Calculated properties

[r²SCAN+rVV10] AlTaO4 [C2/m]: heat of formation = -3.24 eV atom⁻¹
[HSE06] BaV8O21 [P-1]: heat of formation = -2.44 eV atom⁻¹
[r2SCAN] Y15MoPt16P16 [Fmm2]: heat of formation = -1.43 eV atom⁻¹
[r²SCAN+rVV10] ScTaGe [P4/nmm]: heat of formation = -0.68 eV atom⁻¹
[r2SCAN] Ba4Nb2O9 [P63/m]: heat of formation = -3.15 eV atom⁻¹
[r2SCAN] YZnGe [P6_3/mmc]: heat of formation = -0.78 eV atom⁻¹
[r²SCAN+rVV10] Ba2Zr3S8 [C2/m]: heat of formation = -1.94 eV atom⁻¹
[r2SCAN] UPtZn [Pnma], no spin: heat of formation = -0.46 eV atom⁻¹